| Crystal | System | Functional | Remark | Result |
|---|---|---|---|---|
| TiO₂:Dy,H (rutile, 1 Dy_Ti + 1 H_i in 8 f.u.) | most stable configuration found, fully relaxed cell, P1 symmetry | r2SCAN+rVV10 | not checked against measurements; 4f levels left out | proportion of the valence band edge derived from oxygen states 0.98; Ti contribution to the conduction band minimum 0.95; O contribution to the conduction band minimum 0.05 |
| rutile TiO2 | (101) film at -2% biaxial strain, space group P21/c | r2SCAN+rVV10 | not checked against measurements | proportion of the valence band edge derived from oxygen states 0.98; Ti contribution to the conduction band minimum 0.96 |